Q: What does SevenNet-0+D3(BJ) (machine-learned potential) give for tetragonal Ba₅Bi₂OSe [P4/mmm, no. 123]?
A: The bulk modulus B0 is 31 GPa.

Q: What does MACE-MPA-0 (machine-learned potential) give for tetragonal Ti₈AgAuIn₆ [I4/mmm, no. 139]?
A: The bulk modulus B0 is 98 GPa.

Q: What does MACE-MPA-0 (machine-learned potential) give for monoclinic La₂Sc₄Sb₂S [Cm, no. 8]?
A: The bulk modulus B0 is 48 GPa.

Task: estimate the SevenNet-l3i5 (machine-learned potential) result for Li3NpSe4 [Fmmm].
Answer: bulk modulus B0 41 GPa

Q: What does MACE-MPA-0 (machine-learned potential) give for orthorhombic BaLaNO [Pca2₁, no. 29] (remark: doubtful: it relaxed to a cell whose proportions differ from the given one's by over 8%)?
A: The bulk modulus B0 is 65 GPa.

Task: estimate the rVV10 result for cubic Ne [Fm-3m, no. 225].
Answer: bulk modulus B0 4 GPa
Measurements on Ne (solid, Fm-3m) find a bulk modulus of 1 GPa.

Q: What does MACE-MPA-0 (machine-learned potential) give for tetragonal ordered Mg₀.₅Zn₀.₅Se₀.₂₅Te₀.₇₅ [P-4m2, no. 115]?
A: The bulk modulus B0 is 42 GPa.

Task: estimate the MACE-MPA-0+D3(BJ) (machine-learned potential) result for hexagonal Na₃Ba₃As₂Bi [P-62m, no. 189].
Answer: bulk modulus B0 26 GPa

Q: What does r2SCAN give for rhombohedral ordered Rb₁.₅KLi₀.₅Sb [R-3m, no. 166]?
A: The bulk modulus B0 is 13 GPa.

Q: What does PBEsol give for trigonal Sc₆AsN₅ [P31m, no. 157]?
A: The bulk modulus B0 is 118 GPa.

Q: What does HSE06 give for tetragonal Ti₂VAu [P4₂/mmc, no. 131]?
A: The bulk modulus B0 is 170 GPa.

Q: What does PBEsol give for hexagonal CsCuSe [P6₃/mmc, no. 194]?
A: The bulk modulus B0 is 39 GPa.

Q: What does HSE06 give for rhombohedral Zr₆CSn [R-3, no. 148]?
A: The bulk modulus B0 is 114 GPa.

Q: What does MACE-MPA-0 (machine-learned potential) give for cubic NaPbMnH₆ [F-43m, no. 216]?
A: The bulk modulus B0 is 32 GPa.

Q: What does MACE-MPA-0 (machine-learned potential) give for rhombohedral Rb₂KCu₃Sb₂ [R-3m, no. 166]?
A: The bulk modulus B0 is 21 GPa.

Q: What does rev-vdW-DF2 give for monoclinic ZrSnS₄ [C2/m, no. 12] (lattice fixed to that of ZrTiS₄)?
A: The bulk modulus B0 is 59 GPa.